{"formula": "rhombohedral Cd3MgSe4", "sg": "#166", "case": "Vac_Se[0] (next to 6 Cd), relative to the pure elements, supercell of 32 atoms", "xc": "DFT-PBEsol", "energy of formation [eV]": 1.95}
{"formula": "rhombohedral TiNiSi4(11-20) slab", "sg": "#166", "case": "3.6 Å thin film", "xc": "DFT-PBE", "electronic DOS in a window of about ±0.2 eV centered on the Fermi energy [states/eV per atom]": 0.480}